Computed values

With DFT (r2SCAN), we obtain for an O atom (neighbours Zn at 2.04 Å (which has 5 O), In at 2.11 Å (6 O), In at 2.18 Å (3 O), In at 2.23 Å (6 O); 3.4 Å from the defect) at an O vacancy (charge 0; the missing O was bonded to 2 In and 2 Zn; nearest metals In at 1.4 Å, Zn at 1.7 Å, In at 2.6 Å, Zn at 2.7 Å and Zn at 3.0 Å) in non-crystalline In-Zn oxide of metal composition In:Zn = 1:1 (remark: such values missed their lab check; a learned potential made the glass; it may ionize in a larger cell) a ¹⁷O QCC (C_Q) of 2.03 MHz and a ηQ of 0.35. Calculations on diffusion of the interstitial O in bulk fluorite CoSi2 with RPBE (remark: not checked against measurements) yield a migration energy of 0.88 eV. With hybrid DFT (HSE06), we obtain for a C vacancy defect neighboring a S-for-C substitution in 4H-SiC (C(h)–C(h) pair, M = 1 μB (q = +1), M = 0 μB (q = 0)) a trap level Et − Ev (+/0) of 1.66 eV and a trap depth Ec − Et (+/0) of 1.48 eV. Calculations on Al–N bond cleavage in AlCl2(H2O)-NH2 (a cluster model of AlN) by HBr in aqueous solution (3 extra explicit H2O, [preassociated etchant] = 1 M, via initial coordination of the entering group to the metal) with B3LYP-D4/C-PCM (remark: this method missed its lab check; the metal has fewer neighbors than in many solids, so may react far more easily than its film; the metal may hold too few waters; ωB97M-V's barriers on metals are below measured ones) yield an increase in Gibbs energy at 25 °C across the pair of points setting the barrier in ωB97M-V of 91.1 kJ/mol. With RPBE//rev-vdW-DF2, we obtain for CHCC adsorbed on the O-precovered (6.6 nm⁻²), Al/Co-terminated CoAl(110) surface (periodic surface cell of 0.91 square nanometres) (remark: the same calculation in rev-vdW-DF2 missed its lab check on clean surfaces) an E_f (vs. CH4(g), H2(g)) of 5.16 eV and a coverage-induced change in adsorption energy from the clean surface (positive if weaker) of -0.26 eV. Calculations on the band of the bend of SiH bonded to three Si (10 modes per cell) at the reacting site before the step Si-H* + MoOCl4 → Si-MoOCl3* + HCl on H-terminated Si(100)-(2×1) (one H per dimer atom) (slab model with a cell area of 1.2 nm²) with DFT-PBEsol (remark: not checked against measurements) yield a surface-normal component of the infrared intensity per cell of 0.7 km/mol. With RPBE ΔSCF on r²SCAN+rVV10 geometries, we obtain for a C atom (bonded to O and 2 C, and to Ru of the surface; C-O 1.30 Å, C-C 1.46 to 1.49 Å, C-surface Ru 2.48 Å) of intact adsorbed Ru(acac)3 on uncovered (0001) face of ruthenium (surface coverage 0.63 nm⁻²) (remark: not checked against measurements; partly dissociated, with a bond stretched by over 18%) a shift in C 1s core ionisation energy (binding energy plus adsorbate-free surface work function) relative to carbon attached to 4 H in CH4 gas of -0.07 eV. With DFT (r2SCAN), we obtain for GaP (F-43m) with Sn on 3.12% of the Ga sites (7.7×10²⁰ cm⁻³) (periodic array of neutral dopants, at the undoped r2SCAN lattice, no spin-orbit coupling) (remark: not checked against measurements; the sampled k-points may miss some valleys) a Fermi energy measured from the bottom of the conduction band in the dopant-free host with as many added electrons and a uniform neutralizing background of 0.216 eV. With r²SCAN+rVV10, we obtain for the reaction O-BH2* + H2O → O-BH(OH)* + H2 (co-reactant's ligand exchange; following O-H* + BH3 → O-BH2* + H2; the grafted B is bonded to one O of the surface) on α-cristobalite SiO2(101) with 4.9 single silanols per nm² (1.63 nm² cell) a transition-state ν_imag (lower bound) of 923 cm^-1. With HISS, we obtain for H_i near the interfaces of HfO2 with a SiO2 interlayer on Si(110) (3.4 Å into Si, measured from interface 1, the upper (110) Si face in contact with SiO2, 2 Si bonds (q = +1), 1 Si bonds (q = -1)) (remark: one site in one model; shallow levels aren't counted; its depth differs with its charge) a stable defect charge at EF − EV = 0, with EV that of Si of 1 e and a thermodynamically stable charge state for EF at the Si CBM of -1 e. With RPBE//rev-vdW-DF2, we obtain for the bond-breaking step CH3CH2I* → C2H5* + iodine adatom on molybdenum (110) with a preadsorbed CO density of 10.7 nm⁻² (periodic surface cell of 1.12 square nanometres) (remark: the reactant is unbound in this method, so this means little) a forward barrier Ea,fwd, referenced to the adsorbed reactant of 1.45 eV. Calculations on the removal of one surface atom as NH3(g) on GaN(10-10), with one OH on each top Ga and one H on each top N, after adsorbing 1.0 HF per nm² (0.99 nm² cell) with RPBE//r²SCAN+rVV10 (remark: not checked against measurements; a rebuilt layer, which a real surface needn't reach; an upper bound) yield a ΔE_rem (minimum over sites found, any ligands supplied by the surface) of 0.15 eV. With DFT (r2SCAN), we obtain for ZrAl3 (space group I4/mmm, tetragonal) (D0₂₃ structure, uniaxial tension along [001], all other stresses relaxed) a lateral strain ε_lat parallel to [100] at 1% axial extension of -0.2 %, a lateral strain ε_lat parallel to [100] at 2.5% axial extension of -0.4 %, a lateral strain ε_lat parallel to [100] at 5% axial extension of -0.7 %, a lateral strain ε_lat parallel to [100] at 7.5% axial extension of -0.9 %, a lateral strain ε_lat parallel to [100] at 10% axial extension of -1.1 % and a lateral strain ε_lat parallel to [100] at 12.5% axial extension of -1.3 %. Calculations on a neutral Sb atom on N's site in hydrogen-covered AlN(000-1) (H on three of every four top atoms, 1.00 nm² cell) with rev-vdW-DF2//r²SCAN+rVV10 (remark: r2SCAN+rVV10 missed its lab check; includes a rearrangement of the surface) yield a segregation energy from the fifth atomic layer to the top atomic layer (a covered site) (negative if favourable) of -3.93 eV, a segregation energy from the fifth atomic layer to the top atomic layer (a threefold site) (negative if favourable) of -5.32 eV and an E(layer 3) − E(layer 5), negative if segregation is favourable of -0.37 eV. Calculations on the reaction Rh(Me-amd)(CO)2* + O* → Rh(CH3NC(CH3)NCH2)(CO)2* + OH* on Rh(111) precovered with 10.2 O per nm² (1.57 nm² cell, Me-amd: N,N'-dimethylacetamidinate) with r²SCAN+rVV10//rev-vdW-DF2 (remark: the same calculation in rev-vdW-DF2 missed its lab check on clean surfaces' barriers; the barrier may be too high, as the path starts above the reactants' lowest state; the slab's lower magnetic state isn't used; the clean surface's cell may differ in width; it binds differently on the clean surface) yield a ΔETS relative to the clean surface (gas-phase reference for both) of 2.96 eV. With DFT (r2SCAN), we obtain for interstitial carbon near the interface between Si4O5N2 and Si(001) (0.7 Å into the Si from interface 2, bonded to 1 H + 3 Si at charge +2, bonded to 3 Si at charge -2) (remark: one site in one model; shallow levels aren't counted; the defect moves or rebonds away from this site) a stable defect charge at EF − EV = 0, with EV that of Si of 1 e and a thermodynamically stable charge state for EF at the Si CBM of 0.00 e.